Calculations on Th2NSbO (P3m1, No. 156) (in the Th2NAsO lattice) with DFT-HSE06 yield a computed smallest valence-to-conduction band gap at the same k-point of 0.879 eV.

With r2SCAN+rVV10, we obtain for SnSTe (P2_1/c, No. 14) an E_f of -0.29 eV/atom.

Calculations on AgAlSiO4 (I-4) with PET-MAD-S 1.6+D3(BJ) (machine-learned potential) yield a bulk modulus K of 81 GPa.

Calculations on MgGeF6 (Fm-3m, No. 225) (in the MgTiF6 lattice) with DFT-PBEsol yield a static dielectric constant κ of 5.3.